First-principles data

r2SCAN predicts that Pr2NiMnO6 double perovskite has a crystal density of 7.12 g cm⁻³ and a formation energy ΔEcp relative to the most competing phases of -44 meV atom⁻¹.
PBE predicts that Li4YScSi3 (Pm) has a crystal density of 2.68 g cm⁻³, a formation energy ΔEcp relative to the most competing phases of 87 meV atom⁻¹, a cohesive energy of 3.58 eV/atom and a density of states at the Fermi energy of 0.14 per eV per atom.